chlorine-passivated α-Al2O3(0001), 5.1 terminal Cl + 5.1 bridging OH per nm², surface Al atom (bonded to 3 O, and to N of the adsorbate; 2.1 Å below the adsorbate-free surface's top heavy atom; one of 2 alike) beside the adsorbed product of the step O-H* + Hf(NEtMe)4 → O-Hf(NEtMe)3* + HNEtMe, coverage 0.73 per nm² / r2SCAN ΔSCF on r2SCAN+rVV10 geometries (remark: its lab check passed, but had no case like this; the product may have lower forms) / Al 2p3/2 chemical shift referenced to the substrate's own Al 2p3/2 line: -0.73 eV / Al 2p3/2 initial-state shift vs. the substrate line: -0.75 eV / final-state (screening) contribution to the Al 2p3/2 binding energy shift from the substrate line: 0.02 eV
clean AlN(10-10) surface, surface Al atom (bonded to H and 3 N; 0.1 Å above the adsorbate-free surface's top heavy atom) beside reacted GeH4 (split into GeH3 (on N) and H (on Al)), coverage 1.08 per nm² / HSE06 ΔSCF on r2SCAN+rVV10 geometries (remark: its lab check passed, but had no case like this; other products may be lower) / Al 2p3/2 chemical shift referenced to the substrate's own Al 2p3/2 line: 0.43 eV
TiN(111), with a full layer of NH in the places of the next N, Al atom (in C4H10AlO; bonded to O and C, and to 2 N of the surface) of the adsorbed product of the step N-H* + AlMe2(OiPr) → N-AlMe(OiPr)* + CH4, coverage 1.08 per nm² / PBEsol ΔSCF on r2SCAN+rVV10 geometries (remark: not checked against measurements; an idealized termination; the product may have lower forms; the hole is probably overscreened in this small cell) / core-level Al 2p3/2 binding-energy shift (relative to Al bonded to O and 2 C in gaseous AlMe2(OiPr), after adding the adsorbate-free surface's work function): -3.60 eV
hydroxylated (001) surface of monoclinic HfO2 with 7.6 bridging OH groups per nm², Al atom (in AlCl2; bonded to 2 Cl, and to 3 O of the surface) of reacted AlCl3 (split into AlCl2 (on Hf and O) and Cl (on Hf)), coverage 0.95 per nm² / PBEsol ΔSCF on r2SCAN+rVV10 geometries (remark: not checked against measurements; other products may be lower) / ΔE_B(Al 2p3/2) relative to Al bound to 3 Cl in AlCl3(g): -3.03 eV